{"formula": "Sn₃Si₄Ge₇", "sg": "R3m", "case": "ε_biax = -0.8% in the (0001) plane", "xc": "PET-MAD-S 1.6 (machine-learned potential)", "total energy per atom referenced to zero strain [meV atom⁻¹]": 1.407, "average of the two in-plane principal stresses (tension taken as positive) [GPa]": -1.146}
{"formula": "TiCu", "sg": "R-3m", "xc": "EAM (force field)", "remark": "doubtful: it relaxed to a cell whose proportions differ from the given one's by over 8%; without LO-TO splitting", "highest optical phonon frequency at Γ [cm^-1]": 284}
{"formula": "TiAl3-type VPd₃", "case": "lattice fixed to that of TaPd₃", "xc": "GGA-PBE", "total magnetic moment per atom [μB/atom]": 0.18}
{"formula": "ordered Sn₀.₂Si₀.₃Ge₀.₅", "sg": "C2", "case": "uniaxial strain ∥ [100]: -1%", "xc": "GFN1-xTB (tight binding)", "total energy per atom referenced to zero strain [meV atom⁻¹]": 0.620, "tension-positive uniaxial stress [GPa]": -0.790}
{"formula": "c-boron nitride", "case": "-2.4% biaxial strain parallel to (001), zero out-of-plane strain", "xc": "GGA-PBE", "total (electronic + ionic) dielectric constant": 6.7, "experiment": "unstrained BN (zincblende, F-43m): static permittivity 7.1"}
{"formula": "Fe₃Co₅", "sg": "Amm2", "xc": "GGA-PBEsol", "ΔHf [eV atom⁻¹]": 0.08}
{"formula": "HfTaNb₂N₄", "sg": "Pmm2", "case": "ε_biax = -1.5% in the (001) plane", "xc": "LDA", "maximum first-shell bond length around niobium [Å]": 2.202, "εzz (z normal to the (001) plane) [%]": 1.037}
{"formula": "Sn₂Re₂S₇Se", "sg": "P3m1", "xc": "PET-MAD-S 1.6 (machine-learned potential)", "remark": "doubtful: it includes the strain energy of another functional's geometry", "ΔHf [eV atom⁻¹]": -0.20}
{"formula": "BaSrZr2O6", "sg": "Fm-3m", "xc": "GGA-PBE", "conduction-band effective mass [m_0]": 0.49}
{"formula": "In₃GaSe₃S", "sg": "P3m1", "case": "at 8 gigapascals", "xc": "PBEsol+D3", "harmonic mean of the directional hole effective masses [m_0]": 0.322}
{"formula": "BaPbF4", "sg": "R-3m", "case": "on the lattice of SrPbF4", "xc": "GGA-PBE", "softest optical mode frequency at q = 0 (negative if unstable) [cm^-1]": 54.20}
{"formula": "LaBiTi₂O₆", "sg": "P3m1", "case": "at 2.5 gigapascals", "xc": "GGA-PBE", "volumetric mass density [g cm⁻³]": 6.552, "mean nearest-neighbour (NN) spacing [Å]": 2.097, "⟨d⟩ from the Ti site to its 4 NNs [Å]": 1.961}